DFT-r2SCAN gives the (201) HfZr$_2$ surface (C2/m) a specific surface energy of 1.9 J/m2.